Computed values

Ag1 Au1 Hf1 Mg1 (F-43m, #216)
functional: DFT (r2SCAN)
shear modulus of elasticity: 40.3 GPa
modulus of elasticity: 109 GPa
Poisson ratio: 0.35
ρ_calc: 11.5 g cm⁻³
bulk modulus of elasticity: 121 GPa
Ranganathan–Ostoja-Starzewski anisotropy index: 1.9

Cu2 Y2 Zn1 (Immm, #71)
functional: DFT (r2SCAN)
imaginary part of the dielectric constant due to interband transitions at 3 eV: 4.6
imaginary part of the dielectric constant due to interband transitions at 5 eV: 6.2

Ba1 O8 Sn1 V2 (C2/m, #12)
functional: DFT (r2SCAN)
hydrostatic pressure coefficient of the energy gap: 36.1 meV/GPa
calculated bandgap volume deformation potential αV: -1.50 eV
calculated slope of the minimum direct gap vs. ln(V/V0): -0.80 eV
bulk modulus of elasticity: 41.6 GPa

Ba1 Ca2 O1 Sb2 Sr1 (I4mm, #107)
functional: r2SCAN+rVV10
energy spacing of the two uppermost valence bands: 0.00 eV

Na5CuO2S (P4/mmm)
functional: DFT (r2SCAN)
mean net atomic charge of Na from Bader analysis: 0.84 e
mean net atomic charge of Cu from Bader analysis: 0.29 e
mean net atomic charge of O from Bader analysis: -1.42 e
mean net atomic charge of S from Bader analysis: -1.66 e

Ce2 Cl1 I1 P1 (P3m1, #156)
functional: r2SCAN+rVV10
ΔHf: -1.97 eV per atom

Ca5 Cd1 Pb3 (P63/mcm, #193)
functional: DFT (r2SCAN)
volume: 30.2 A^3/atom

C4H16Cl4CuN6 (C2/c)
functional: r2SCAN+rVV10 shifted to the HSE06 gap
long-wavelength refractive index: 1.68
clamped-ion dielectric permittivity ε(∞): 2.81
refractive index at 589 nm: 1.72
optical birefringence (λ → ∞): 0.141
birefringence (λ = 589 nm): 0.187
νd: 13

PbOsCl6 (C2/c)
functional: r2SCAN+rVV10
volume: 24.7 A^3/atom

B3 Cr5 (I4/mcm, #140)
functional: DFT (r2SCAN)
mean net atomic charge of Cr from Bader analysis: 0.68 e
mean net atomic charge of B from Bader analysis: -1.13 e

Cs2GaBr5 (I4mm)
functional: r2SCAN+rVV10
energy spacing of the two uppermost valence bands: 0.22 eV

Cu2HgGeTeS3 (Cm)
functional: DFT (r2SCAN)
shear modulus of elasticity: 26.1 GPa
modulus of elasticity: 69.3 GPa
Poisson ratio: 0.33
ρ_calc: 5.91 g cm⁻³
bulk modulus of elasticity: 67.1 GPa
Ranganathan–Ostoja-Starzewski anisotropy index: 0.90

Al2 Co3 Fe1 (P4/mmm, #123)
functional: DFT (r2SCAN)
C_abs/V of a small sphere in water (400–700 nm): 13 μm²/μm³
C_abs/V of a small sphere in water (700–1350 nm): 5.5 μm²/μm³

Ag6 Ga8 Zn1 (R-3, #148)
functional: DFT (r2SCAN)
principal component of the electric field gradient at the silver site: 3.22 ×10²¹ V/m²
(Vxx − Vyy)/Vzz at the Ag site: 0.72
principal component of the electric field gradient at the zinc site: 7.71 ×10²¹ V/m²
(Vxx − Vyy)/Vzz at the Zn site: 0.00
unsigned quadrupole coupling constant (QCC) of Zn: 22.7 MHz
highest zero-field quadrupole resonance frequency of the Zn nuclei: 6.82 MHz

As1 S1 Sc2 (P63/mmc, #194)
functional: DFT (r2SCAN)
CIELAB lightness L*: 60
color coordinate a*: -1
colour coordinate b*: 0.00
C* (CIELAB color): 1

Ce1 Cu2 Li1 P2 (P-3m1, #164)
functional: DFT (r2SCAN)
on-site magnetic moment m_Ce: 0.94 μB

As2 Ba1 Li2 (I4/mmm, #139)
functional: DFT (r2SCAN)
closest As–As contact distance: 2.53 angstrom
Li–As nearest-neighbor distance: 2.67 angstrom
Ba–As nearest-neighbor distance: 3.45 angstrom

Mg2 S2 Se1 Zn1 (Cmc21, #36)
functional: DFT (r2SCAN)
mean net atomic charge of Mg from Bader analysis: 1.67 e
mean net atomic charge of Zn from Bader analysis: 0.91 e
mean net atomic charge of Se from Bader analysis: -1.25 e
mean net atomic charge of S from Bader analysis: -1.50 e

Ce4 N8 Pa3 U1 (R-3m, #166)
functional: DFT (r2SCAN)
occupation n_5d per Ce atom: 1.8
Ce 5d-band center vs. EF (occupied states): -2.44 eV
occupation n_4f per Ce atom: 1.1
Ce 4f-band center vs. EF (occupied states): -0.72 eV
occupation n_6d per Pa atom: 2.0
Pa 6d-band center vs. EF (occupied states): -3.58 eV

Au3 Ga1 Y2 Zn4 (P-4m2, #115)
functional: DFT (r2SCAN)
mean net atomic charge of Y from Bader analysis: 1.80 e
mean net atomic charge of Au from Bader analysis: -1.31 e
mean net atomic charge of Zn from Bader analysis: 0.09 e
mean net atomic charge of Ga from Bader analysis: -0.03 e

Ba2 Zn3 (Immm, #71)
functional: DFT (r2SCAN)
principal component of the electric field gradient at the barium site: -2.66 ×10²¹ V/m²
(Vxx − Vyy)/Vzz at the Ba site: 0.20
unsigned quadrupole coupling constant (QCC) of Ba: 15.2 MHz
highest zero-field quadrupole resonance frequency of the Ba nuclei: 7.63 MHz

Ag2 Ca1 Cl8 Np1 (P2/m, #10)
functional: r2SCAN+rVV10 shifted to the HSE06 gap
calculated E_onset − Eg: 0.04 eV
direct optical absorption onset E_onset at 10 μm⁻¹: 3.09 eV
α_direct at λ = 589 nm: 0.00 per μm
ideal PCE at 0.5 μm absorber thickness (direct transitions only): 18.5 %

Hf1 O9 Rh2 Sr4 (P321, #150)
functional: r2SCAN shifted to the HSE06 gap
direct optical absorption onset E_onset at 1 μm⁻¹: 3.92 eV
calculated E_onset − Eg: 0.07 eV
direct optical absorption onset E_onset at 10 μm⁻¹: 4.18 eV
α_direct at λ = 589 nm: 0.00 per μm
ideal PCE at 0.5 μm absorber thickness (direct transitions only): 0.1 %

F10 Tl4 V3 (I4/mmm, #139)
functional: r2SCAN+U
V–F nearest-neighbor distance: 2.06 angstrom
Tl–F nearest-neighbor distance: 2.80 angstrom

C12H17NS (P21, #4)
functional: r2SCAN+rVV10
calculated Eg: 3.62 eV

Ba1 K2 O8 S2 (R-3m, #166)
functional: DFT (r2SCAN)
occupation n_3p per K atom: 6.0
DOS-weighted average of E − E_VBM over occupied K 3p states: -11.05 eV
occupation n_5p per Ba atom: 6.0
DOS-weighted average of E − E_VBM over occupied Ba 5p states: -10.00 eV
occupation n_3p per S atom: 1.2
DOS-weighted average of E − E_VBM over occupied S 3p states: -5.66 eV

Ag1 Ca4 Zn1 (P4/mmm, #123)
functional: DFT (r2SCAN)
reflectance at a wavelength of 450 nm: 49 %
reflectance at a wavelength of 550 nm: 75 %
reflectance at a wavelength of 633 nm: 80 %
reflectance at a wavelength of 650 nm: 80 %

Li2Mo3S4 (P1)
functional: DFT (r2SCAN)
ΔHf: -1.08 eV per atom

Rh1 Sn2 Zr6 (P-62m, #189)
functional: DFT (r2SCAN)
ρλ figure of merit along the worst transport axis: 30.2 ×10⁻¹⁶ Ω m²

Ag2 In1 Zr1 (Fm-3m, #225)
functional: DFT (r2SCAN)
mean Bader basin volume V_Bader of Ag: 20.9 Å^3
mean Bader basin volume V_Bader of Zr: 15.4 Å^3
mean Bader basin volume V_Bader of In: 20.0 Å^3

CaY3Zn2 (P4/mmm)
functional: DFT (r2SCAN)
DOS at the Fermi level: 0.96 per eV per atom

Pb2MgUO6 (P21/c)
functional: DFT (r2SCAN)
calculated lowest direct bandgap including spin-orbit interaction: 1.31 eV